Simulation summary

| Crystal | Symmetry | Method | Colour CIELAB (L*) | Colour CIELAB (a*) | Colour CIELAB (b*) | Colour CIELAB (C*) |
|---|---|---|---|---|---|---|
| Ga3Bi2 | R-3c | r2SCAN+rVV10 | 86 | -1 | 1 | 2 |
| Y₂ScIrGa₃Ge₂ | Amm2, no. 38 | DFT-r2SCAN | 76 | 2 | -2 | 3 |
| Pd₂Pt₈Ga | C2/m, no. 12 | DFT-r2SCAN | 88 | -1 | 4 | 4 |
| Y₅PtIn₂ | Pbam, no. 55 | DFT-r2SCAN | 77 | 2 | 10 | 10 |
| CaPd₄CuGa₂ | R3̄m, no. 166 | DFT-r2SCAN | 79 | 0.00 | 6 | 6 |
| Ca₅Mg₄Ga | P4/mmm, no. 123 | DFT-r2SCAN | 82 | 2 | 3 | 4 |
| MoFeNi₆ | P4/mmm, no. 123 | DFT-r2SCAN | 86 | 1 | 2 | 2 |
| Sr₂Zn₄Ga | P2₁/m, no. 11 | DFT-r2SCAN | 82 | 0.00 | 2 | 2 |
| Sr₃Ir₄Zn₂ | C2/m, no. 12 | DFT-r2SCAN | 73 | -2 | 3 | 3 |
| Zr₄C₂PS | P6̄m2, no. 187 | DFT-r2SCAN | 69 | 8 | -4 | 8 |
| TaW₄Cr | P4/mmm, no. 123 | DFT-r2SCAN | 80 | -1 | 1 | 1 |
| Ba₃ScTa₂O₉ | P3̄m1, no. 164 | DFT-r2SCAN | 29 | 0.00 | -12 | 12 |
| Sc4Ru2PtIn | R-3m | DFT-r2SCAN | 71 | 1 | 3 | 3 |
| ZrRhPd₂ | P4/mmm, no. 123 | DFT-r2SCAN | 82 | 0.00 | -4 | 4 |
| YIrPO | P4/nmm, no. 129 | DFT-r2SCAN | 64 | 0.00 | -7 | 7 |
| Ba₂GaAl₂ | C2/m, no. 12 | DFT-r2SCAN | 71 | 3 | -4 | 5 |
| L12 TiAl3 | Pm-3m | DFT-r2SCAN | 75 | -4 | 2 | 5 |
| CaCo3Ga2 | P6/mmm | DFT-r2SCAN | 77 | 1 | 6 | 6 |
| Sc₂H₄S | R3̄m, no. 166 | DFT-r2SCAN | 60 | -1 | -1 | 2 |
| La2RhPd4Sb3 | P-4m2 | DFT-r2SCAN | 72 | 1 | 4 | 4 |
| MgZrGa | I4/mmm, no. 139 | DFT-r2SCAN | 75 | -1 | -1 | 1 |
| CoNiCuGa | F4̄3m, no. 216 | DFT-r2SCAN | 82 | 1 | 11 | 11 |
| YCu6O8Br | Fm-3m | DFT-r2SCAN | 58 | 0.00 | -1 | 1 |
| Sc₃AgZn₈ | R3m, no. 160 | DFT-r2SCAN | 81 | 4 | 6 | 7 |
| Sc₄Ru₂RhSn | R3̄m, no. 166 | DFT-r2SCAN | 70 | 4 | 2 | 5 |
| Sc₃Rh₄P₄ | Immm, no. 71 | DFT-r2SCAN | 75 | -2 | -1 | 2 |
| Sr2Pd3Ga | P63/mmc | DFT-r2SCAN | 75 | 7 | -1 | 7 |
| Mg₂GaAl₃ | R3̄m, no. 166 | DFT-r2SCAN | 93 | -1 | -1 | 1 |
| MgZrSb₂ | P3̄m1, no. 164 | r2SCAN+rVV10 | 68 | 2 | 0.00 | 2 |
| LaMg₂AuGa | I4mm, no. 107 | DFT-r2SCAN | 83 | -1 | 4 | 4 |
| MgNiPtGa | I4̄m2, no. 119 | DFT-r2SCAN | 78 | 5 | 2 | 5 |
| Sc₃BiSb₂ | Immm, no. 71 | r2SCAN+rVV10 | 73 | 1 | 0.00 | 1 |